amorphous SiO₂ with 4.1 OH/nm², reaction O-[C4H12NSi]* + HfCl4 → O-HfCl3* + [C4H12NSi]Cl at a full inhibitor layer of bis(dimethylamino)dimethylsilane (bound by SiMe2(NMe2)2 + H* → SiC4H12N* + C2H7N; 2.1 per nm²), 1.45 nm² cell, gas at 10 Pa by transition-state theory on ωB97M-V//r2SCAN+rVV10 (remark: not checked against measurements; from a constrained structure, not a true saddle; one patch of a glass that a learned potential made; the slab has a lower form; with estimated vibrations) -> log10 of the rate constant from the adsorbed state in s⁻¹ at 250 °C -0.7
amorphous Si3N4 with 4.3 NH2 and 4.3 NH per nm², reaction N-H* + RuCpEt(CO)2 → N-RuEt(CO)2* + CpH (RuCpEt(CO)2 = dicarbonyl(cyclopentadienyl)(ethyl)ruthenium) at a full inhibitor layer of acetylacetone (enol) (bound by Hacac + NH2* → C5H7O2* + NH3; 3.4 per nm²), 1.16 nm² cell, gas at 10 Pa by transition-state theory on HSE06-D3(BJ)//r2SCAN+rVV10 (remark: not checked against measurements; from a constrained structure, not a true saddle; its edge-sharing tetrahedra may be unusually reactive; one patch of a glass that a learned potential made; the slab has a lower form; with estimated vibrations) -> log10 of the rate constant from the adsorbed state in s⁻¹ at 250 °C -42.4